Relaxed structures from a DFT study of Ca on La's site next to Mg on Al's site in LaAlO3 (R-3c)

They can include metastable forms and reference structures, such as a clean host or a free molecule. Learned potentials proposed many of the starting structures, and made any amorphous part.

A periodic cell (Al31CaLa31MgO96), relaxed in HSE06:
160
Lattice="0 0 -13.0697 0 -12.3752 4.3566 -10.7172 6.1876 4.3566" pbc="T T T"
O -1.43 -0.613 -11.974
Al -2.673 -1.546 -10.883
Al -5.359 3.094 -10.887
O -1.241 -2.331 -9.926
O -1.218 -7.147 -9.791
La -2.623 -4.624 -9.804
La -5.36 0.017 -9.801
O -6.585 2.151 -9.777
O -0.066 -4.735 -9.67
O -2.727 -0.092 -9.671
Al -0.002 -12.368 -8.701
Al -2.667 -7.742 -8.704
Al -0.012 -3.1 -8.711
Al -5.412 -3.007 -8.696
Al -8.044 1.55 -8.706
O -0.008 -10.726 -7.789
O -2.608 -6.111 -7.762
O -8.029 3.195 -7.764
O -5.281 -1.455 -7.711
La -2.663 -10.831 -7.61
La -0.007 -6.194 -7.616
O -4.195 -3.986 -7.635
O -1.47 -3.698 -7.639
La -2.668 -1.525 -7.617
O -4.126 0.953 -7.629
La -10.711 3.106 -7.62
La -5.358 3.087 -7.64
O -1.459 -8.5 -7.469
O -6.803 0.779 -7.477
O -1.451 0.759 -7.486
Al -2.699 -4.665 -6.565
Al -0.014 -9.28 -6.547
Al -10.712 -0.003 -6.53
Al -5.351 0.002 -6.518
Al -8.016 4.625 -6.505
O -3.907 -10.038 -5.569
O -6.596 -5.404 -5.572
O -1.249 -5.414 -5.572
O -9.257 -0.764 -5.589
O -3.902 -0.761 -5.579
O -6.583 3.76 -5.634
O -3.929 -5.592 -5.472
La -5.371 -3.105 -5.454
O -1.242 -10.238 -5.436
La -2.668 -7.741 -5.432
O -9.274 -5.586 -5.429
O -2.783 -3.182 -5.375
La -0.004 -3.099 -5.43
O -6.582 -0.957 -5.421
O -1.245 -0.962 -5.432
La -8.029 1.533 -5.445
La -2.682 1.548 -5.448
O -9.283 3.675 -5.434
O -5.419 -7.808 -5.344
O -0.036 -7.827 -5.306
O -8.088 -3.186 -5.319
O -5.374 1.437 -5.293
Al -5.358 -6.187 -4.37
Al -0.005 -6.188 -4.352
Al -8.043 -1.55 -4.355
Al -2.699 -1.541 -4.365
Al -5.375 3.091 -4.368
Al -2.672 -10.824 -4.349
O -2.627 -9.2 -3.378
O -5.291 -4.561 -3.399
O -7.99 0.085 -3.389
O -2.658 0.104 -3.395
O -10.691 4.713 -3.382
O -6.789 -6.791 -3.267
O -1.442 -6.79 -3.275
La -8.048 -4.635 -3.275
La -2.667 -4.633 -3.283
O -9.508 -2.129 -3.303
O -4.139 -2.143 -3.293
La -5.364 -0.006 -3.262
La -0.011 -0.011 -3.256
O -6.809 2.483 -3.269
O -4.107 -6.97 -3.171
La -8.111 4.573 -3.228
O -9.463 -6.907 -3.081
O -6.821 -2.351 -3.118
O -1.464 -2.322 -3.139
O -9.487 2.328 -3.135
Al -2.665 -7.739 -2.186
Al -5.338 -3.101 -2.172
Al 0 -3.097 -2.169
Al -8.044 1.533 -2.171
Al -10.712 6.183 -2.148
O -9.32 -3.881 -1.325
O -1.244 -8.509 -1.204
La -5.328 -6.199 -1.173
O -3.848 -3.838 -1.247
O -6.599 0.778 -1.208
O -3.92 -8.656 -1.073
La -10.693 -6.172 -1.053
O -1.212 -4.033 -1.062
La -8.051 -1.551 -1.076
La -2.672 -1.54 -1.086
O -9.287 0.599 -1.09
O -3.928 0.622 -1.09
La -5.358 3.028 -1.058
O -2.709 -6.268 -0.982
O -6.454 -4.068 -1.022
O -5.387 -1.608 -0.979
O -8.103 2.99 -0.956
O -0.09 -10.926 -0.926
O -0.027 -1.636 -0.944
O -7.945 -6.393 -0.845
Al -0.008 -9.279 0.007
Mg -8.078 -4.586 -0.011
Al -2.681 -4.639 -0.003
Al -5.356 0.015 0.003
O -5.452 -7.576 0.891
O -8.011 -2.87 0.938
O -2.642 -3.011 0.977
O -10.697 1.648 0.959
O -5.298 1.64 0.979
O -1.45 -9.87 1.101
La -2.625 -7.739 1.055
O -4.155 -5.267 1.067
La -10.662 -3.102 1.118
La -5.346 -2.997 1.066
O -6.776 -0.559 1.102
La -8.053 1.544 1.097
O -9.492 4.035 1.101
O -4.13 -9.985 1.236
O -1.454 -5.419 1.224
O -9.482 -5.278 1.175
O -4.102 -0.754 1.212
O -9.487 -0.714 1.241
O -6.822 3.847 1.234
O -6.502 -4.939 2.112
Al -2.684 -10.818 2.184
Al -5.252 -6.35 2.182
Al -8.033 -1.543 2.198
O -1.247 -11.634 3.126
O -3.866 -6.965 3.123
O -9.268 2.312 3.131
O -9.292 -7.005 3.17
O -5.567 -4.741 3.245
O -6.561 -2.229 3.162
O -6.526 -7.227 3.282
O -9.295 -2.474 3.287
O -3.929 -2.513 3.272
La -10.707 0.003 3.264
La -8.052 4.633 3.268
O -2.709 -9.379 3.418
Ca -8.335 -4.632 3.448
O -8.089 -0.074 3.406
Al -8.038 -7.733 4.358
O -7.981 -6.114 5.336
O -10.688 -1.457 5.329
O -4.138 -8.323 5.433
O -6.811 -3.669 5.442
La -8.06 -1.551 5.43
O -9.491 0.953 5.446
La -5.42 -6.232 5.481
O -9.497 -3.874 5.582
Al -8.042 -4.64 6.523
La -10.715 -3.102 7.625

A periodic cell (Al31CaLa31MgO96), relaxed in HSE06:
160
Lattice="0 0 -13.0697 0 -12.3752 4.3566 -10.7172 6.1876 4.3566" pbc="T T T"
O -1.425 -0.594 -11.954
Al -5.358 3.094 -10.889
La -2.608 -4.63 -9.809
O -1.265 -2.225 -9.831
La -5.357 0.04 -9.812
O -0.153 -4.688 -9.741
O -2.866 -0.069 -9.73
Al -2.674 -7.732 -8.702
Al -0.004 -3.1 -8.712
Al -8.043 1.548 -8.708
Al -2.68 1.546 -8.705
Al -5.376 -2.935 -8.639
O -4.185 -4.099 -7.761
O -2.473 -6.172 -7.661
O -7.891 3.139 -7.687
La -2.661 -10.834 -7.616
O -1.449 -8.635 -7.584
O -4.121 -8.317 -7.608
O -1.453 -3.697 -7.621
O -5.125 -1.496 -7.609
La -2.633 -1.52 -7.601
O -6.798 0.648 -7.58
O -1.476 0.646 -7.557
O -9.476 0.964 -7.608
O -4.127 0.983 -7.604
La -10.708 3.11 -7.624
La -5.364 3.094 -7.625
O -9.458 5.343 -7.538
Al -0.011 -9.28 -6.551
Al -2.692 -4.664 -6.562
Al -10.709 -0.003 -6.537
Al -5.35 0.011 -6.515
Al -0.003 0 -6.511
Al -8.018 4.624 -6.506
O -1.252 -10.269 -5.464
O -3.918 -9.941 -5.488
O -3.94 -5.603 -5.502
O -6.603 -5.302 -5.497
O -1.259 -5.283 -5.468
O -2.902 -3.125 -5.46
O -6.591 -0.964 -5.45
O -1.247 -0.976 -5.453
O -9.271 -0.664 -5.506
O -3.906 -0.626 -5.462
O -9.294 3.659 -5.461
O -5.525 -7.762 -5.405
O -0.178 -7.765 -5.401
La -2.67 -7.744 -5.447
La -10.705 -3.103 -5.444
O -8.172 -3.135 -5.415
La -5.382 -3.107 -5.424
La -8.031 1.535 -5.45
O -5.522 1.49 -5.375
La -2.676 1.545 -5.442
Al -5.358 -6.185 -4.373
Al -0.007 -6.186 -4.356
Al -8.037 -1.546 -4.366
Al -2.69 -1.542 -4.36
Al -5.359 3.076 -4.371
Al -10.715 -6.178 -4.344
O -5.166 -4.603 -3.352
O -2.497 -9.238 -3.331
O -1.437 -6.772 -3.253
O -10.571 -4.593 -3.349
La -2.666 -4.636 -3.275
O -9.49 -2.124 -3.297
O -4.121 -2.137 -3.269
La -10.709 -0.001 -3.259
O -7.879 0.045 -3.334
La -5.363 -0.004 -3.268
O -2.508 0.032 -3.304
O -10.583 4.664 -3.321
O -4.113 -7.071 -3.239
O -6.783 -6.766 -3.249
La -8.049 -4.628 -3.246
O -6.801 -2.445 -3.227
O -1.454 -2.448 -3.238
O -9.473 2.229 -3.218
O -4.117 2.21 -3.232
O -6.797 2.51 -3.241
La -8.09 4.603 -3.216
Al -2.666 -7.744 -2.19
Al -5.34 -3.1 -2.181
Al -0.001 -3.096 -2.174
Al -8.043 1.534 -2.174
O -6.572 -8.467 -1.175
La -5.334 -6.203 -1.166
O -9.319 -3.734 -1.213
O -3.913 -8.703 -1.118
O -1.249 -8.398 -1.117
La -10.667 -6.176 -1.051
O -6.493 -4.081 -1.116
O -1.23 -4.052 -1.097
O -3.875 -3.741 -1.146
La -8.049 -1.564 -1.07
La -2.671 -1.545 -1.087
O -9.298 0.579 -1.118
O -3.93 0.604 -1.102
O -6.608 0.872 -1.127
La -5.355 3.008 -1.067
La -10.712 3.083 -1.072
O -0.182 -10.882 -0.992
O -2.833 -6.228 -1.044
O -5.513 -1.572 -1.043
O -0.156 -1.582 -1.021
O -8.218 3.023 -1.011
O -8.087 -6.348 -0.915
Mg -8.056 -4.589 0.038
Al -2.678 -4.641 0.003
Al -5.356 0.003 0.005
Al -8.035 4.637 -0.004
O -5.204 -7.693 0.967
O -2.505 -3.06 1.041
La -5.384 -3.041 1.047
O -7.852 -2.905 1.023
O -10.563 1.594 1.032
O -5.182 1.594 1.037
O -1.435 -9.863 1.116
La -2.624 -7.743 1.054
O -1.43 -5.53 1.126
O -4.116 -5.251 1.117
O -9.565 -5.242 1.14
La -10.677 -3.096 1.099
O -4.097 -0.878 1.119
O -9.484 -0.846 1.136
O -6.766 -0.535 1.133
La -8.055 1.547 1.099
O -9.486 4.052 1.111
O -6.811 3.743 1.154
O -6.709 -5.355 1.516
Al -2.68 -10.824 2.18
Al -5.255 -6.373 2.162
Al -2.682 -1.555 2.178
Al -8.029 -1.534 2.204
O -6.099 -4.785 2.746
O -1.252 -11.488 3.234
O -6.536 -7.282 3.246
O -1.247 -7.147 3.248
O -9.279 -6.891 3.222
O -3.994 -2.589 3.214
O -9.278 2.439 3.227
O -2.858 -9.294 3.311
O -3.922 -6.766 3.283
O -9.298 -2.485 3.265
O -6.57 -2.1 3.298
La -10.71 -0.003 3.256
O -8.219 -0.017 3.324
O -6.597 2.143 3.268
La -8.05 4.635 3.27
Ca -8.318 -4.643 3.369
Al -10.715 -3.095 4.359
O -7.878 -6.168 5.39
O -6.763 -3.706 5.394
La -8.069 -1.556 5.423
O -10.571 -1.508 5.394
La -10.716 -6.186 5.457
La -5.415 -6.238 5.483
O -9.481 -3.973 5.5
Al -8.034 -4.648 6.507
O -9.282 -5.6 7.61

A periodic cell (Al31CaLa31MgO96, charge -2), relaxed in HSE06:
160
Lattice="0 0 -13.0697 0 -12.3752 4.3566 -10.7172 6.1876 4.3566" pbc="T T T"
La -2.672 1.541 -11.976
O -0.203 -4.652 -9.792
O -3.922 -2.483 -9.796
O -1.246 -2.156 -9.801
La -5.356 0.001 -9.8
O -2.873 0.001 -9.803
O -6.598 2.147 -9.799
Al -2.682 -7.733 -8.71
Al -0.001 -3.099 -8.712
Al -8.039 1.544 -8.71
Al -2.682 1.548 -8.707
O -9.478 5.223 -7.656
O -1.45 -8.68 -7.62
O -4.122 -8.328 -7.623
O -2.475 -6.188 -7.623
La 0.001 -6.185 -7.622
O -4.109 -4.033 -7.625
O -6.776 -3.7 -7.594
O -1.439 -3.705 -7.622
O -5.158 -1.55 -7.61
La -2.682 -1.553 -7.623
O -6.804 0.597 -7.62
O -1.482 0.593 -7.6
O -4.135 0.948 -7.63
O -9.481 0.953 -7.623
O -7.835 3.087 -7.624
Al -5.359 -9.276 -6.535
Al -0.013 -9.269 -6.542
Al -2.682 -4.642 -6.535
Al -5.363 -0.003 -6.535
Al -8.043 4.623 -6.542
O -0.216 -7.707 -5.461
O -3.921 -5.589 -5.458
La -5.372 -3.1 -5.451
O -9.274 -0.603 -5.461
O -9.294 3.665 -5.462
O -1.256 -10.223 -5.441
O -3.923 -9.887 -5.447
O -5.548 -7.741 -5.439
La -2.683 -7.735 -5.442
O -9.287 -5.573 -5.442
O -6.606 -5.258 -5.445
O -1.247 -5.234 -5.439
O -8.219 -3.094 -5.441
O -2.881 -3.093 -5.444
O -1.241 -0.955 -5.438
O -6.598 -0.936 -5.44
O -3.918 -0.601 -5.445
La -8.036 1.545 -5.442
O -5.552 1.543 -5.443
La -2.681 1.549 -5.444
Al -5.356 -6.187 -4.361
Al -0.004 -6.185 -4.355
Al -8.041 -1.545 -4.361
Al -2.677 -1.546 -4.353
Al -5.359 3.092 -4.35
La -5.357 -9.271 -3.262
O -2.488 -9.28 -3.266
O -4.108 -7.124 -3.271
O -6.784 -6.8 -3.273
O -1.44 -6.787 -3.264
O -10.539 -4.647 -3.273
O -5.144 -4.629 -3.303
La -2.679 -4.643 -3.266
O -6.797 -2.472 -3.269
O -1.445 -2.497 -3.263
O -9.497 -2.137 -3.303
O -4.116 -2.138 -3.266
O -7.853 0.008 -3.275
La -5.368 -0.003 -3.263
O -2.475 0 -3.267
O -9.48 2.148 -3.262
O -4.113 2.136 -3.271
O -6.797 2.488 -3.265
O -10.537 4.625 -3.264
La -8.039 -4.641 -3.227
Al 0 -12.373 -2.155
Al -2.677 -7.736 -2.178
Al -5.342 -3.089 -2.185
Al -0.001 -3.091 -2.178
Al -2.675 1.545 -2.178
Al -8.038 1.55 -2.178
O -0.237 -10.839 -1.054
O -3.923 -8.678 -1.091
O -6.595 -8.354 -1.088
O -1.247 -8.344 -1.086
O -8.256 -6.262 -1.141
La -10.693 -6.176 -1.063
La -5.382 -6.173 -1.062
O -2.868 -6.191 -1.085
La 0 -6.201 -1.09
O -6.524 -4.021 -1.142
O -1.228 -4.038 -1.08
O -3.885 -3.695 -1.108
O -9.33 -3.642 -1.146
La -8.039 -1.574 -1.063
O -5.544 -1.536 -1.084
La -2.679 -1.544 -1.086
O -0.199 -1.544 -1.101
O -9.281 0.61 -1.086
O -3.92 0.606 -1.088
O -6.599 0.94 -1.093
La -10.707 3.101 -1.09
O -8.226 3.09 -1.082
La -5.36 3.091 -1.087
Mg -8.038 -4.641 0.02
Al -2.675 -4.639 0.001
Al -5.357 0.002 0.006
Al -0.001 -0.003 -0.004
O -1.438 -9.877 1.103
O -5.133 -7.764 1.11
La -8.037 -7.678 1.105
La -2.674 -7.733 1.09
O -6.725 -5.652 1.113
O -1.433 -5.579 1.094
O -9.575 -5.272 1.109
O -4.097 -5.248 1.093
La -10.671 -3.123 1.104
La -5.409 -3.119 1.105
O -2.481 -3.094 1.092
La -0.004 -3.093 1.091
O -7.82 -2.994 1.108
O -9.484 -0.921 1.096
O -4.116 -0.94 1.094
O -6.786 -0.56 1.111
O -1.44 -0.615 1.083
O -10.53 1.552 1.09
La -8.043 1.552 1.09
O -5.153 1.561 1.082
O -6.805 3.695 1.106
O -9.48 4.028 1.085
Al -5.361 -6.189 2.201
Al -8.037 -1.548 2.201
Al -2.683 -1.549 2.179
Ca -8.038 -4.64 3.212
O -1.249 -11.436 3.271
O -2.878 -9.282 3.272
O -6.57 -7.164 3.302
O -1.239 -7.138 3.269
O -9.276 -6.799 3.272
O -3.911 -6.787 3.272
O -5.549 -4.636 3.276
La -2.691 -4.635 3.266
O -9.286 -2.49 3.275
O -6.587 -2.111 3.299
O -8.243 0.004 3.276
O -9.275 2.494 3.266
Al -8.039 -7.713 4.353
Al -10.699 -3.104 4.353
Al -5.377 -3.105 4.353
La -10.685 -6.169 5.424
La -5.391 -6.168 5.424
La -8.04 -1.584 5.424
O -10.53 -1.539 5.441
O -7.858 -6.204 5.475
O -9.485 -4.015 5.478
Al -8.038 -4.641 6.519
Al -10.715 -0.001 6.535
La -8.037 -7.72 7.619
La -10.706 -3.102 7.619

A periodic cell (Al31CaLa31MgO96), relaxed in DD-r2SCAN (22.6% exact exchange):
160
Lattice="0 0 -13.0462 0 -12.3347 4.3487 -10.6821 6.1673 4.3487" pbc="T T T"
O -1.403 -0.645 -11.952
Al -2.663 -1.539 -10.863
O -1.259 -2.334 -9.889
O -1.236 -7.082 -9.772
La -2.615 -4.609 -9.788
La -5.344 0.022 -9.781
O -6.584 2.181 -9.759
O -0.041 -4.704 -9.672
O -2.695 -0.081 -9.669
Al 0 -12.326 -8.685
Al -2.658 -7.715 -8.687
Al -0.01 -3.087 -8.694
Al -5.397 -2.996 -8.679
Al -8.017 1.546 -8.689
O -0.023 -10.703 -7.753
O -2.625 -6.105 -7.724
O -5.288 -1.462 -7.68
O -8.021 3.171 -7.728
La -2.655 -10.795 -7.598
La -0.002 -6.175 -7.601
O -4.158 -3.957 -7.642
O -1.443 -3.723 -7.626
La -2.658 -1.523 -7.603
O -4.088 0.912 -7.614
La -10.674 3.094 -7.606
La -5.337 3.076 -7.62
O -1.429 -8.46 -7.477
O -6.758 0.79 -7.48
O -1.416 0.776 -7.492
Al -2.688 -4.648 -6.552
Al -5.341 -9.25 -6.517
Al -0.013 -9.249 -6.534
Al -10.677 -0.002 -6.517
Al -5.334 0.003 -6.506
Al -7.989 4.611 -6.494
O -9.251 -0.776 -5.557
O -6.583 3.742 -5.602
O -3.918 -10.022 -5.542
O -3.936 -5.532 -5.459
O -6.594 -5.403 -5.548
O -1.265 -5.407 -5.543
O -3.913 -0.773 -5.549
O -1.261 -10.164 -5.428
La -2.66 -7.714 -5.424
O -9.262 -5.532 -5.42
O -2.748 -3.156 -5.384
La -10.679 -3.088 -5.432
La -5.354 -3.091 -5.441
La -0.006 -3.085 -5.42
O -6.583 -0.915 -5.411
O -1.262 -0.917 -5.423
La -8.005 1.533 -5.433
O -9.272 3.705 -5.421
O -5.371 -7.77 -5.348
O -0.015 -7.787 -5.315
O -8.034 -3.162 -5.324
O -5.336 1.448 -5.303
Al -5.339 -6.165 -4.363
Al -2.688 -1.534 -4.356
Al -5.357 3.083 -4.36
Al -2.662 -10.788 -4.341
Al -0.003 -6.167 -4.342
Al -8.015 -1.543 -4.345
O -2.644 -9.18 -3.355
O -5.3 -4.556 -3.376
O -7.986 0.076 -3.366
O -2.67 0.092 -3.369
O -10.677 4.685 -3.356
O -6.745 -6.806 -3.265
O -1.415 -6.804 -3.268
La -8.016 -4.62 -3.26
La -2.657 -4.62 -3.276
O -9.452 -2.158 -3.292
O -4.101 -2.173 -3.286
La -5.345 -0.006 -3.257
La -0.002 -0.008 -3.252
O -6.765 2.445 -3.26
O -4.072 -6.928 -3.178
O -1.435 -2.301 -3.153
La -8.082 4.572 -3.22
O -9.41 -6.875 -3.096
O -6.773 -2.324 -3.128
O -9.436 2.332 -3.146
Al -2.655 -7.713 -2.181
Al -5.319 -3.088 -2.168
Al -8.018 1.531 -2.166
O -9.312 -3.88 -1.296
O -1.259 -8.493 -1.185
La -5.307 -6.173 -1.17
O -3.858 -3.84 -1.227
O -6.597 0.763 -1.189
O -9.282 5.341 -1.163
La -2.669 -10.79 -1.088
O -3.926 -8.593 -1.073
La -10.659 -6.149 -1.052
O -1.23 -3.982 -1.062
La -8.024 -1.544 -1.07
La -2.66 -1.532 -1.087
O -9.276 0.632 -1.086
O -3.932 0.658 -1.084
La -5.345 3.023 -1.057
O -2.677 -6.235 -0.995
O -6.455 -4.016 -1.022
O -5.342 -1.588 -0.994
O -0.007 -1.616 -0.961
O -8.056 2.991 -0.967
O -0.063 -10.875 -0.942
O -7.898 -6.352 -0.87
Al -0.006 -9.249 0.008
Mg -8.049 -4.571 -0.005
Al -2.672 -4.622 -0.002
Al -5.337 0.018 0.003
O -5.445 -7.562 0.907
O -2.653 -3.011 0.993
O -8.01 -2.873 0.957
O -10.681 1.631 0.977
O -5.307 1.624 0.993
O -1.426 -9.873 1.097
La -2.617 -7.717 1.056
O -4.122 -5.282 1.067
La -10.624 -3.097 1.114
La -5.327 -2.978 1.063
O -6.732 -0.596 1.098
La -8.024 1.54 1.097
O -9.438 3.988 1.102
O -4.096 -9.941 1.217
O -1.427 -5.386 1.205
O -9.42 -5.302 1.177
O -9.434 -0.699 1.223
O -4.066 -0.737 1.194
O -6.777 3.85 1.219
O -6.479 -4.926 2.074
Al -2.674 -10.78 2.181
Al -5.239 -6.331 2.181
Al -10.672 -6.169 2.208
Al -8.007 -1.538 2.196
Al -10.681 3.083 2.184
O -1.262 -11.602 3.14
O -3.878 -6.948 3.141
O -9.26 2.294 3.147
O -5.546 -4.719 3.209
O -6.566 -2.241 3.174
O -6.523 -7.177 3.277
O -3.939 -2.471 3.264
O -9.283 -2.43 3.285
La -10.673 0.006 3.258
La -8.023 4.622 3.267
O -2.679 -9.33 3.39
Ca -8.285 -4.598 3.438
O -8.037 -0.06 3.383
Al -8.011 -7.705 4.352
O -7.977 -6.1 5.338
O -10.674 -1.464 5.338
O -4.103 -8.333 5.424
O -6.769 -3.694 5.428
La -8.031 -1.547 5.424
O -9.437 0.913 5.437
La -5.397 -6.209 5.468
O -9.445 -3.844 5.56
Al -8.014 -4.624 6.512

A periodic cell (Al31CaLa31MgO96, charge -2), relaxed in DD-r2SCAN (22.6% exact exchange):
160
Lattice="0 0 -13.0462 0 -12.3347 4.3487 -10.6821 6.1673 4.3487" pbc="T T T"
La -2.665 1.537 -11.955
O -0.169 -4.639 -9.772
O -3.924 -2.452 -9.781
O -1.257 -2.179 -9.786
O -2.834 -0.003 -9.781
Al -2.674 -7.707 -8.695
Al -0.001 -3.088 -8.696
Al -8.012 1.539 -8.695
Al -2.673 1.543 -8.692
O -1.428 -8.618 -7.605
O -4.092 -8.328 -7.607
O -2.501 -6.164 -7.615
La 0.001 -6.164 -7.608
O -4.081 -3.988 -7.607
O -6.741 -3.711 -7.583
O -1.419 -3.717 -7.607
O -5.174 -1.541 -7.603
La -2.672 -1.546 -7.611
O -6.764 0.629 -7.604
O -1.457 0.622 -7.588
O -9.433 0.924 -7.607
O -4.103 0.919 -7.613
O -7.844 3.081 -7.616
O -9.433 5.24 -7.635
Al -0.014 -9.239 -6.531
Al -2.673 -4.627 -6.523
Al -5.346 -0.002 -6.523
Al -8.016 4.608 -6.53
O -9.261 -0.632 -5.452
O -9.278 3.679 -5.452
O -1.269 -10.165 -5.437
O -3.927 -9.885 -5.439
O -5.498 -7.717 -5.427
La -2.673 -7.711 -5.432
O -0.181 -7.688 -5.444
O -3.924 -5.546 -5.448
O -6.599 -5.269 -5.439
O -1.258 -5.249 -5.434
O -8.163 -3.087 -5.428
La -5.352 -3.089 -5.442
O -2.837 -3.087 -5.429
O -6.594 -0.909 -5.435
O -1.254 -0.926 -5.431
O -3.923 -0.632 -5.438
La -8.01 1.54 -5.432
O -5.501 1.534 -5.429
Al -5.339 -6.167 -4.354
Al -8.014 -1.539 -4.354
Al -0.004 -6.165 -4.347
Al -2.669 -1.54 -4.346
Al -5.341 3.082 -4.344
La -5.34 -9.243 -3.257
O -2.511 -9.246 -3.265
O -4.081 -7.072 -3.262
O -6.747 -6.803 -3.268
O -1.421 -6.787 -3.257
O -10.537 -4.626 -3.276
O -5.161 -4.613 -3.298
La -2.67 -4.627 -3.26
O -1.424 -2.456 -3.255
O -6.757 -2.433 -3.265
O -9.447 -2.155 -3.291
O -4.086 -2.158 -3.259
O -7.857 0.01 -3.273
La -5.349 -0.002 -3.257
O -2.502 0.003 -3.266
O -9.434 2.171 -3.254
O -4.085 2.162 -3.261
O -6.759 2.456 -3.258
O -10.535 4.613 -3.262
La -8.012 -4.625 -3.224
Al 0 -12.332 -2.151
Al -2.668 -7.711 -2.174
Al -5.325 -3.078 -2.182
Al -0.001 -3.081 -2.175
Al -8.012 1.546 -2.174
Al -2.667 1.54 -2.175
La -2.671 -10.791 -1.086
O -0.206 -10.804 -1.052
O -3.924 -8.626 -1.091
O -6.588 -8.359 -1.092
O -1.257 -8.345 -1.087
La -10.655 -6.154 -1.063
O -8.192 -6.244 -1.133
La -5.367 -6.151 -1.063
O -2.828 -6.173 -1.079
La 0.001 -6.18 -1.088
O -6.523 -3.98 -1.142
O -1.242 -4 -1.082
O -9.317 -3.666 -1.146
O -3.891 -3.713 -1.106
La -8.014 -1.572 -1.063
O -5.494 -1.533 -1.081
La -2.671 -1.54 -1.083
O -0.166 -1.544 -1.092
O -9.266 0.631 -1.086
O -3.922 0.629 -1.087
O -6.592 0.908 -1.094
La -10.672 3.091 -1.089
O -8.169 3.077 -1.076
La -5.343 3.082 -1.086
Mg -8.012 -4.625 0.021
Al -2.667 -4.624 0.001
Al -5.34 0.001 0.005
Al -0.002 -0.002 -0.005
O -1.419 -9.869 1.101
O -5.151 -7.732 1.099
La -2.667 -7.707 1.086
La -8.01 -7.647 1.103
O -6.689 -5.596 1.118
O -1.412 -5.53 1.093
O -9.52 -5.281 1.115
O -4.067 -5.255 1.094
La -10.631 -3.115 1.103
La -5.396 -3.112 1.103
O -2.503 -3.08 1.084
La -0.004 -3.082 1.089
O -7.831 -2.985 1.105
O -9.438 -0.886 1.098
O -4.087 -0.906 1.093
O -6.75 -0.586 1.107
O -1.42 -0.635 1.084
La -8.016 1.546 1.086
O -10.528 1.551 1.082
O -5.17 1.557 1.077
O -6.766 3.714 1.105
O -9.431 3.991 1.088
Al -5.344 -6.168 2.198
Al -8.01 -1.543 2.197
Al -2.674 -1.544 2.175
Ca -8.011 -4.628 3.209
O -1.259 -11.43 3.259
O -2.835 -9.255 3.27
O -6.567 -7.116 3.29
O -1.252 -7.088 3.261
O -9.265 -6.809 3.267
O -3.915 -6.797 3.263
O -5.496 -4.625 3.277
La -2.682 -4.621 3.26
O -9.271 -2.456 3.269
O -6.579 -2.135 3.286
O -8.182 0.001 3.274
La -5.34 -0.002 3.263
O -6.593 2.165 3.262
O -9.262 2.453 3.258
Al -8.012 -7.688 4.345
Al -10.664 -3.094 4.345
Al -5.36 -3.094 4.345
La -10.651 -6.149 5.415
La -5.373 -6.148 5.415
La -8.013 -1.578 5.414
O -10.527 -1.532 5.428
O -7.861 -6.177 5.455
O -9.439 -3.975 5.467
Al -5.342 -9.246 6.523
Al -8.012 -4.625 6.504
Al -10.68 -0.001 6.523
La -8.011 -7.697 7.605
O -9.271 -5.533 7.61
La -10.673 -3.091 7.605
